the study of adsorption in HSE06+D4 (starting from r2SCAN's structures) gives the (100) surface of Ni2Sb (space group C2/m) an adsorption energy of H by HSE06+D4 of 0.00 eV, an adsorption energy of CO by HSE06+D4 of -1.23 eV and an adsorption energy of H less that of CO by HSE06+D4 of 1.23 eV.

the study of adsorption in HSE06+D4 (starting from r2SCAN's structures) gives Ba<sub>3</sub>S<sub>8</sub>V<sub>2</sub>(100) surface (space group #15) (slab: large) an adsorption energy of H by HSE06+D4 of 0.28 eV.